Calculated properties

[r2SCAN meta-GGA] tetragonal Li₄Pr₂BeSiO₈ (space group P-42m), (111)-oriented surface: γ_surf = 1.09 J m⁻²
[r²SCAN+U] monoclinic Cu₂Ti₅O₁₂ (space group P2₁/c), (100)-oriented surface: γ_surf = 0.56 J m⁻²
[r²SCAN+rVV10] tetragonal TiVGa₆ (space group P4/mmm), (101)-oriented surface: γ_surf = 1.56 J m⁻²
[r²SCAN+U+rVV10] triclinic Ti₇F₂₇ (space group P1), (100)-oriented surface: γ_surf = 0.25 J m⁻²